Computed values

ωB97X-D3(BJ) gives gaseous SbCl3(PH3)⁺ (doublet, in loosely held pieces, cation of: trichloro(phosphine)antimony) (remark: DFT may falsely share the charge between the ion's pieces) a zero-point vibrational energy of 0.828 eV, a harmonic frequency of the softest vibrational mode of 52 cm-1 and a harmonic wavenumber of the highest-frequency mode of 2587 cm-1.
ωB97X-D3(BJ) gives gaseous RhMe3⁺ (doublet, cation of: trimethylrhodium) a zero-point vibrational energy of 2.951 eV.
ωB97X-D3(BJ) gives gaseous SiCpF2⁻ (singlet, rearranged, anion of: (cyclopentadienyl)difluorosilicon) a zero-point vibrational energy of 2.391 eV.
ωB97X-D3(BJ) predicts that gaseous Mg(iPr-amd)⁻ (singlet, anion of: (N,N'-diisopropylacetamidinato)magnesium) has a zero-point vibrational energy of 6.633 eV.
ωB97X-D3(BJ) predicts that gaseous BCl2(OH)⁺ (doublet, cation of: dichloro(hydroxy)borane) has a zero-point vibrational energy of 0.563 eV, a harmonic frequency of the softest vibrational mode of 257 cm-1 and a harmonic wavenumber of the highest-frequency mode of 3816 cm-1.
ωB97X-D3(BJ) gives gaseous La(SiH3)3⁺ (doublet, rearranged, cation of: tris(silyl)lanthanum) a zero-point vibrational energy of 2.040 eV.
ωB97X-D3(BJ) gives gaseous RuF3(NH2) (name: amidotrifluororuthenium) (remark: a ground state's spin is unsure) a zero-point vibrational energy of 0.878 eV, a harmonic frequency of the softest vibrational mode of 66 cm-1 and a harmonic wavenumber of the highest-frequency mode of 3676 cm-1.
ωB97X-D3(BJ) gives gaseous CrCl4⁻ (quartet, anion of: chromium tetrachloride) a zero-point vibrational energy of 0.128 eV, a harmonic frequency of the softest vibrational mode of 65 cm-1 and a harmonic wavenumber of the highest-frequency mode of 433 cm-1.